1. Al-site Cu at the coincidence interface of IrAl(110) on O-terminated α-quartz SiO2(0001), A = 1.27 nm² per solute, coincidence lattice of 10:6 surface meshes, azimuthal rotation 0°, SiO2 strained by 1.4% and -0.6%: DFT (r2SCAN) (remark: this method missed its lab check; an idealized interface, with no sites tried inside the SiO2; the partner has distorted; the host has moments that may be an artifact; the conductor would break within itself first; the fracture surfaces are metastable; the bare oxygen-rich face may have a lower form) solute-induced change in the work of separation per solute atom in the Rice-Wang model, solute on the IrAl side after fracture (negative = embrittling) -1.04 eV, change in work of separation per unit area, solute on the IrAl fracture surface -0.13 J/m2
2. θ-TaN, complex formed by a substitutional vanadium impurity at the Ta site and a Ta monovacancy, at the lowest point of the migration energy curve: DFT-PBEsol (remark: not checked against measurements) trace of the relaxation volume tensor -7.3 Å3, m_loc (solute) 0.5 μ_B, total magnetization change on defect formation 0.8 μ_B
3. InGaZnO4 (space group R3m) doped with 1.4×10²¹ cm⁻³ B on 11.1% of the Ga sites, crystal with separate Ga and Zn layers, neutral dopants in a periodic supercell, undoped r2SCAN lattice parameters, C_s site symmetry, without SOC: LAK on r²SCAN geometries (remark: not checked against measurements; another form is close in energy, and other methods may prefer it) M_rms·V_cell for dopant scattering of electrons (q = 0.73 Å⁻¹, states 1.51 eV from E_c) 50 eV Å³
4. uncovered In0.5Ga0.5As (110) crystal face, etch step *AsH + HF(g) → F (on 1 In) + *AsH-H (HF splitting its H-F bond; once the site has reacted with 1 HF), supercell cross-section 1.46 nm²: HSE06-D3(BJ)//r²SCAN+rVV10 (remark: its k-points omit Γ, so the gap may be too wide; the alloy is an ordered stand-in; the saddle covers only a later part of the step) calculated E_gap (thin slab, incl. surface states, TS) 2.01 eV
5. β-Ga2O3, (Zn_Ga + V_O) complex, most stable configuration of each charge state: hybrid DFT (HSE06) (remark: its two charges lie on unlike sites or axes; not checked against measurements) CTL (+1/-1) referenced to the valence band edge, cell volume changed hydrostatically by -1.5% 3.129 eV, CTL (+1/-1) referenced to the valence band edge, cell volume changed hydrostatically by +1.5% 3.201 eV, (+1/-1) charge transition level above the VBM at -2% biaxial strain in the (001) plane 3.060 eV, (+1/-1) charge transition level above the VBM at +2% biaxial strain in the (001) plane 3.163 eV, defect level E(+1/-1) − E_v, uniaxially stressed along [100] to -1% strain 3.201 eV, defect level E(+1/-1) − E_v, uniaxially stressed along [100] to +1% strain 3.128 eV
6. complex of Sn_W and a nearby H adatom in unsupported monolayer 2H-WS2: r²SCAN+rVV10 (remark: the same atoms are lower as another defect; such values missed their lab check) (+/0) charge transition level above the VBM 0.20 eV, (+/0) charge transition level below the CBM 1.78 eV, Fermi-level position of the +1/0 charge-state transition, with the vacuum level as zero -5.76 eV, (0/−) charge transition level above the VBM 1.03 eV, (0/−) charge transition level below the CBM 0.94 eV, Fermi-level position of the 0/-1 charge-state transition, with the vacuum level as zero -4.92 eV
7. wurtzite CdSe (P63mc) with Ga on 6.25% of the Cd sites (1.1×10²¹ cm⁻³), periodic array of neutral dopants, at the undoped r2SCAN+rVV10 lattice, no spin-orbit coupling: HSE06 on r²SCAN geometries (remark: not checked against measurements; the Fermi level is uncertain) Fermi level relative to the conduction band minimum 1.454 eV
8. HfO2 (space group Pca21), N on O's site next to Ta on Hf's site, charge +1, spin 1/2, on the O site with 3 Hf at a mean 2.10 Å, about C1 symmetry, nucleus: Ta with 1 N at 2.00 Å and 6 O at 2.02 to 2.15 Å, part of the defect, 2.0 Å from the atom with the most spin: hybrid DFT (HSE06) (remark: transition-metal guests' couplings missed their lab check; the PAW potential made test molecules' isotropic parts too large; the electron may be partly the host's own; the isotropic part lacks core polarization; in a test radical the isotropic part was over 25% off the all-electron value) Fermi contact term of the ¹⁸¹Ta hyperfine coupling -80.9 MHz
9. lone yttrium adatom on suspended monolayer 1H-MoTe2 with a molybdenum monovacancy: r²SCAN+rVV10 (remark: not checked against measurements; a trap on the path costs more to leave; leaving the opening costs more) E_b for penetration through the sheet, from the landing site 0.47 eV
10. gaseous Mo(CO)2(PF3), name: dicarbonyl(trifluorophosphine)molybdenum: binary-encounter-Bethe (BEB) theory on G0W0 levels//ωB97X-D3(BJ) (remark: not checked against measurements) total electron impact ionisation cross-section at 70 eV 18.4 Å², total electron impact ionisation cross-section at 100 eV 18.6 Å², total electron impact ionisation cross-section at 200 eV 15.8 Å², total electron impact ionisation cross-section at 500 eV 9.86 Å², total electron impact ionisation cross-section at 1000 eV 6.13 Å²
11. (110) ZnF2, ligand transfer F* + SOCl2 → Cl* + SOFCl, which hands Cl to a top Zn atom (originally bonded to 5 F), 1.65 nm^2 surface supercell: r²SCAN+rVV10 (remark: not checked against measurements) energy of the most stable bound configuration located relative to reactants at infinite separation -1.45 eV, reaction energy from the most strongly bound state found to the separated products 1.12 eV
12. gas-phase formation of IrCl(PF3)4 and H2 from IrH(PF3)4 and HCl by protonolysis: transition-state theory with Eckart tunneling on ωB97M-V//ωB97X-D3(BJ) (remark: this method missed its lab check on rates; a lower saddle may exist) log10 P_rxn (per collision, T = 100 °C, high-pressure limit) -29.5, log10 P_rxn (per collision, T = 200 °C, high-pressure limit) -24.0, log10 P_rxn (per collision, T = 300 °C, high-pressure limit) -20.5, log10 P_rxn (per collision, T = 400 °C, high-pressure limit) -17.9